Simulation summary

* Ta(NMe2)5 adsorbed on bare monoclinic HfO2(001), molecular adsorption, coverage 0.95 nm⁻²: r2SCAN+rVV10 (remark: partly dissociated, with a bond stretched by over 18%; the clean slab may have lower forms; at best metastable, as a reacted form is lower in r2SCAN+rVV10) shortest C_ads–Hf_surf bond distance 2.66 angstrom, shortest H_ads–Hf_surf bond distance 2.29 angstrom, shortest Ta_ads–O_surf bond distance 2.18 angstrom, shortest N_ads–Hf_surf bond distance 2.17 angstrom, maximum change in Ta–N bond length upon adsorption 0.491 angstrom, maximum change in C–N bond length upon adsorption 0.029 angstrom